Calculated properties

ωB97X-D3(BJ) run on gas-phase reaction HfCp2Cl2 + SiH(OSiH3)3 → HfHCpCl2 + Si(OSiH3)3(cyclo[CHCHCHCHCH]), second reactant: a molecular model of a hydride; surface modeled: silica finished: entropy of activation at 298 K and 1 bar (singlet pathway, from separated reactants) = -216.9 J/(mol K), ZPE(TS) − ΣZPE(isolated reactants) for the singlet path = 0.4 kJ mol⁻¹
ωB97X-D3(BJ) run on gas-phase proton-transfer reaction Ga(C₂H₅)₃ + HBr → Ga(C₂H₅)₂Br + C₂H₆ finished: entropy of activation at 298 K and 1 bar (singlet pathway, from separated reactants) = -148.0 J/(mol K), ZPE(TS) − ΣZPE(isolated reactants) for the singlet path = 3.4 kJ mol⁻¹
ωB97X-D3(BJ) run on vapor-phase ligand metathesis of WH₃Cl₃ with SiH₄ giving WH₄Cl₂ and SiH₃Cl finished: entropy of activation at 298 K and 1 bar (singlet pathway, from separated reactants) = -141.3 J/(mol K), ZPE(TS) − ΣZPE(isolated reactants) for the singlet path = 8.0 kJ mol⁻¹
ωB97X-D3(BJ) run on gas-phase abstraction from SiCl(CH₃)₃ by NH₂ to form SiCl(CH₂)(CH₃)₂ and NH₃ finished: doublet TS entropy relative to isolated reactants (T = 298 K, p = 1 bar) = -130.3 J/(mol K), zero-point energy correction to the activation enthalpy from separated reactants (doublet pathway) = -2.4 kJ mol⁻¹
ωB97X-D3(BJ) run on the gas-phase silylation Ta((CH3)3CN)(N(CH3)2)3 + SiH2Cl2 → Ta((CH3)3CN)(N(CH3)2)2(SiHCl2) + HN(CH3)2 finished: entropy of activation at 298 K and 1 bar (singlet pathway, from separated reactants) = -173.6 J/(mol K), ZPE(TS) − ΣZPE(isolated reactants) for the singlet path = -0.3 kJ mol⁻¹
ωB97X-D3(BJ) run on gas-phase proton-transfer reaction Hf(CH₃O)₄ + N₂H₄ → Hf(NH₂NH)(CH₃O)₃ + CH₃OH finished: entropy of activation at 298 K and 1 bar (singlet pathway, from separated reactants) = -171.8 J/(mol K), ZPE(TS) − ΣZPE(isolated reactants) for the singlet path = -4.0 kJ mol⁻¹
ωB97X-D3(BJ) run on the gas-phase protolysis Ga(C2H5)3 + CH3CH2OH → Ga(CH3CH2O)(C2H5)2 + C2H6 finished: entropy of activation at 298 K and 1 bar (singlet pathway, from separated reactants) = -181.5 J/(mol K), ZPE(TS) − ΣZPE(isolated reactants) for the singlet path = -2.9 kJ mol⁻¹
ωB97X-D3(BJ) run on gas-phase oxidative addition of HBr to RhCl(CO) to form RhHBrCl(CO) finished: entropy of activation along the spin-triplet route from free reactants at 298 K (1 bar standard state) = -111.6 J/(mol K), vibrational zero-point energy of the triplet transition state relative to that of the isolated reactants = -0.7 kJ mol⁻¹